DFT results

Crystal & Symmetry & Method & Bi 6s electron count per atom (filled states) & DOS-weighted average of E − E_VBM over occupied Bi 6s states [eV] & Bi 6p electron count per atom (filled states) & Se 4p electron count per atom (filled states) & DOS-weighted average of E − E_VBM over occupied Se 4p states [eV] & S 3p electron count per atom (filled states) \\
\hline
Bi2Se2S & R-3m & r2SCAN+rVV10 & 2.0 & -10.43 & 2.3 & 4.4 & -2.41 & 4.7 \\